Q: What does DFT (LDA) give for Cl at the S position in Sc2GeS (space group R-3m, no. 166) (1 in 7) (remark: doubtful: it includes the strain energy of another functional's geometry)?
A: The substitutional energy is 0.9 eV.

Task: estimate the hybrid DFT (HSE06) result for Ga at the Sn position in Ca3Pd4Sn2 (space group C2/m, no. 12) (1 in 8) (remark: doubtful: it includes the strain energy of another functional's geometry).
Answer: substitutional energy 0.1 eV